Calculated properties

With OFR2, we obtain for Ti3C2Ge (P63/mmc) (+1.6% biaxial strain in the (0001) plane) a DOS within ~0.4 eV of E$_{F}$ of 0.335 states/eV per atom.

With HSE06, we obtain for ZrTaC$_{2}$ (P4mm) a DOS within ~0.4 eV of E$_{F}$ of 0.217 states/eV per atom.

With r2SCAN, we obtain for SrCa$_{3}$Ag$_{6}$Al$_{2}$ (R3m) a DOS within ~0.4 eV of E$_{F}$ of 0.480 states/eV per atom.

With HSE03, we obtain for YRhSi (P4/nmm) a DOS within ~0.4 eV of E$_{F}$ of 0.466 states/eV per atom.

Calculations on Au5Ge (P-1) with PBEsol yield a DOS within ~0.4 eV of E$_{F}$ of 0.335 states/eV per atom.

With r2SCAN+D3(BJ)-ATM, we obtain for Y$_{2}$CuAgSn (Pm) a DOS within ~0.4 eV of E$_{F}$ of 0.622 states/eV per atom.

Calculations on Ru$_{2}$Co$_{2}$Ni (P2/m) with PBEsol+SOC yield a DOS within ~0.4 eV of E$_{F}$ of 1.273 states/eV per atom, a maximum spin magnetic moment on a single atom of 1.706 Bohr magnetons, a largest absolute orbital contribution to an atom's magnetic moment of 0.080 Bohr magnetons and a mixing enthalpy with respect to R$\bar{3}$m Ru$_{2}$Co$_{3}$ and R$\bar{3}$m Ru$_{2}$Ni$_{3}$ of 2.242 meV atom⁻¹.

Calculations on CaF2-type CoSi$_{2}$ with HSEsol yield a DOS within ~0.4 eV of E$_{F}$ of 0.223 states/eV per atom.